r²SCAN ΔSCF on r²SCAN+rVV10 geometries predicts that an O atom (bonded to Mo) of intact adsorbed MoO2Cl2 on hydroxyl-covered wurtzite-type ZnO(0001) bearing 5.6 bridge-bonded OH groups per square nanometer (coverage 0.92 × 10¹⁴ cm⁻²) (remark: its lab check passed, but had no case like this; the slab has an unscreened polarization field; partly dissociated, with a bond stretched by over 18%; a bond of the surface opens; less sure, as electrons probably drifted into a level that the hole pulls down) has a relaxation contribution to the O 1s chemical shift with respect to the substrate peak of -0.06 eV.